Computed values

Sr₂TaN₃ (space group #15), at 600 K | DFT-r2SCAN | a-axis lattice thermal conductivity of a single 100 nm grain 1.4 W/(m·K) | grain-interior phonon thermal conductivity parallel to b at 100 nm grain size 1.1 W/(m·K) | lattice thermal conductivity along the c axis within a single 100 nm grain 1.1 W/(m·K)
potassium plumbate (K₂PbO₃) (space group #193), at 300 K | DFT-r2SCAN | cutoff frequency for 50% of the phonon heat transport in 100 nm grains 61 1/cm | cutoff frequency for 90% of the phonon heat transport in 100 nm grains 161 1/cm
titania-B, at 300 K | DFT-r2SCAN | a-axis lattice thermal conductivity of a single 100 nm grain 4.8 W/(m·K) | grain-interior phonon thermal conductivity parallel to b at 100 nm grain size 7.2 W/(m·K) | lattice thermal conductivity along the c axis within a single 100 nm grain 4.3 W/(m·K)
AlGeSe3 (space group P-31m) | r²SCAN+rVV10 | average phonon frequency of the Al atoms 243 1/cm | average phonon frequency of the Ge atoms 213 1/cm | average phonon frequency of the Se atoms 148 1/cm
CaBi₂S₄ (space group #62) | r²SCAN+rVV10 | constant-volume specific heat capacity at 298 K 0.281 kJ/(kg K)
Zn3P2S8 (space group P-4n2) | DFT-r2SCAN | longitudinal e_max 0.00 C m⁻² | max. longitudinal piezo coefficient d 0.0 pC/N | highest shear-mode piezoelectric charge coefficient 0.1 pC/N | absolute value of the hydrostatic piezoelectric modulus d_h 0.0 pC/N | longitudinal g_max 0.5 mV m/N | max. thickness-mode k² 0.0 %
CuScS₂ (space group #156), at 300 K | DFT-r2SCAN | 3rd-order/2nd-order force ratio in percent for thermal displacements with classical statistics 21 | four-phonon share of heat-carrying phonon scattering in per cent 11 | percentage of κ_lat carried by phonon coherences 4
AgCuZnSnTe₄ (space group #82) | r²SCAN+rVV10 (remark: without LO-TO splitting) | top zone-centre optical mode 191 1/cm
La₇AgMn₈O₂₄ (space group #221) | r²SCAN+U | computed electronic band gap 0.0 eV
AlPS4 (space group P-42c), at 600 K | r²SCAN+rVV10 | cutoff frequency for 50% of the phonon heat transport in 100 nm grains 194 1/cm | cutoff frequency for 90% of the phonon heat transport in 100 nm grains 325 1/cm
Ga₈SbAs₇ (space group #216), electron carriers | HSE06 + spin-orbit coupling | Seebeck coefficient α for a doping density of 1e+18/cm³ at 600 K -241 μV K⁻¹ | Seebeck coefficient α for a doping density of 1e+19/cm³ at 600 K -96 μV K⁻¹
Ta2O5 (space group Pmma) | DFT-r2SCAN | first-neighbor distance r(Ta–O) 1.92 Å
calcium orthotellurate (Ca₃TeO₆) (space group #14) | DFT-r2SCAN | high-frequency edge of the phonon DOS 746 1/cm | highest long-wavelength LO phonon frequency ω_LO 746 1/cm | mean vibrational frequency 349 1/cm | first-moment Debye temperature 670 K | largest phonon band gap 67 1/cm | phonon zero-point energy E_ZP 64.9 meV per atom
LuBiO₄ (space group #14), electron carriers | HSE06 + spin-orbit coupling | Seebeck coefficient α for a doping density of 1e+18/cm³ at 900 K -520 μV K⁻¹ | Seebeck coefficient α for a doping density of 1e+19/cm³ at 900 K -324 μV K⁻¹ | Seebeck coefficient α for a doping density of 1e+20/cm³ at 900 K -148 μV K⁻¹
lead zirconium oxide (PbZrO₃) (space group #14), at 300 K | DFT-r2SCAN | κ_L 2.8 W/(m·K) | κ_lat without phonon-isotope scattering 2.8 W/(m·K) | lattice thermal conductivity of a polycrystal with 100 nm grains 2.1 W/(m·K) | thermal diffusivity of the lattice 1.2 mm²/s | C_V per unit volume 2.29 MJ/(m³ K) | specific-heat-weighted anharmonic phonon linewidth in percent of frequency 3.3 [experimental value: PbZrO3 (Pbam): thermal conductivity = 0.0136 W/(cm K) (ceramic, 345.2 K, 74.5% dense, measured in vacuum)]
Y₃BiO₆ (space group #36), free holes | r²SCAN + spin-orbit coupling | Seebeck coefficient α for a doping density of 1e+18/cm³ at 300 K 559 μV K⁻¹ | Seebeck coefficient α for a doping density of 1e+19/cm³ at 300 K 362 μV K⁻¹ | Seebeck coefficient α for a doping density of 1e+20/cm³ at 300 K 180 μV K⁻¹ | Seebeck coefficient α for a doping density of 1e+21/cm³ at 300 K 62 μV K⁻¹